{"compound": "Cd2HgS2Te", "space_group": "Imm2", "system": "-1.5% biaxial strain in the (010) plane", "method": "B1WC", "calculated band gap [eV]": 0.83}
{"compound": "Rb2NaAgTiTe4", "space_group": "C222", "method": "DD-r²SCANH", "calculated band gap [eV]": 2.23}
{"compound": "Na2ThBr3Cl3", "space_group": "P31m", "method": "HSE06+D3(BJ)", "calculated band gap [eV]": 5.84}
{"compound": "RbSbO2", "space_group": "C2/c", "method": "PBEsol+D3(BJ)", "calculated band gap [eV]": 2.16}
{"compound": "Ru2Pt", "space_group": "I4/mmm", "method": "r²SCAN", "calculated band gap [eV]": 0.00}
{"compound": "TiCoAl", "space_group": "I4mm", "system": "-0.5% [001] uniaxial strain", "method": "HISS", "calculated band gap [eV]": 0.00}
{"compound": "Na2MnSnTe4", "space_group": "P-4", "method": "HSE12", "calculated band gap [eV]": 1.79}
{"compound": "Sn2S3Te", "space_group": "P-3m1", "system": "+1% biaxial strain parallel to (0001), zero out-of-plane strain", "method": "DD-r²SCANH", "calculated band gap [eV]": 1.34}